Computed values

GLLB-SC predicts that ordered Hg$_{0.5}$Zn$_{0.5}$S in P3m1 has a m$_{e}$* of 0.12 m_0.
r²SCAN predicts that antifluorite Na2S in Fm-3m has a m$_{e}$* of 0.31 m_0.
GLLB-SC predicts that zinc silicon nitride in P3m1 has a m$_{e}$* of 0.27 m_0.
WC predicts that cubic boron nitride ((110) in-plane biaxial strain of -3%, no out-of-plane cell relaxation) has a m$_{e}$* of 0.38 m_0.
RPBE gives ordered CdS$_{0.5}$Se$_{0.5}$ in P$\bar{4}$m2 ((001) plane strained biaxially by -2.4%) a m$_{e}$* of 0.11 m_0.
PBEsol gives CsSnAs in P63mc a m$_{e}$* of 0.37 m_0.
PBE predicts that akimotoite (MgSiO3) in R-3 (at 3 GPa) has a m$_{e}$* of 0.39 m_0.
PBEsol predicts that indium monobromide in Cmcm (in the InI lattice) has a m$_{e}$* of 0.25 m_0.
PBE predicts that elpasolite Cs2NaYF6 in Fm-3m has a m$_{e}$* of 0.46 m_0.
SCAN predicts that KInSe$_{2}$ in I4/mcm has a m$_{e}$* of 0.25 m_0.
PBE predicts that HfSiC$_{2}$ in P3m1 ([1$\bar{1}$00] axis strained uniaxially by +1%) has a m$_{e}$* of 0.35 m_0.
WC gives 3C-carborundum in F$\bar{4}$3m ([110] axis strained uniaxially by +1.6%) (remark: doubtful: differences from other cells or methods may come from unequal k-meshes, smearings or other settings) a m$_{e}$* of 0.30 m_0. As measured, unstrained SiC (zincblende, F-43m) has an electron mass of 0.31 m_e.
LDA predicts that CuAu-ordered Ga$_{0.5}$Al$_{0.5}$N has a m$_{e}$* of 0.28 m_0.
LDA gives ordered Ga$_{0.5}$In$_{0.5}$N in I$\bar{4}$2d a m$_{e}$* of 0.08 m_0.
PBEsol gives KAs$_{4}$O$_{6}$Br in P6/mmm (in the KAs$_{4}$O$_{6}$Cl lattice) a m$_{e}$* of 0.39 m_0.
PBE predicts that ordered AlP$_{0.5}$As$_{0.5}$ in P3m1 ((11$\bar{2}$0) plane strained biaxially by -1.2%) has a m$_{e}$* of 0.33 m_0.
PBEsol predicts that Mg2PI in R-3m has a m$_{e}$* of 0.26 m_0.
WC gives sphalerite (zinc monosulfide) (pressurized to 3 GPa) a m$_{e}$* of 0.17 m_0. Experimentally, ZnS (cubic, F-43m) at ambient pressure has an electron mass of 0.34 m_e.
PBE gives BeCdSSe in P3m1 a m$_{e}$* of 0.16 m_0.
LDA (VWN) predicts that T2-MgAl$_{2}$C$_{2}$ has a m$_{e}$* of 0.37 m_0.
PBE+D3(BJ) gives wurtzite BeSe in P63mc a m$_{e}$* of 0.39 m_0.
revPBE predicts that CaCd2P2 in P-3m1 (on the lattice of CaZn2P2) has a m$_{e}$* of 0.46 m_0.
AM05 predicts that tetragonal rutile tin(IV) oxide ((001) plane strained biaxially by +1.5%) has a m$_{e}$* of 0.19 m_0. In the lab, unstrained SnO2 (P42/mnm) shows an electron mass of 0.3 m_e (density-of-states).
PBEsol+D3(BJ) gives GaAl2P2As in P3m1 (+3% biaxial strain in the (0001) plane) a m$_{e}$* of 0.14 m_0.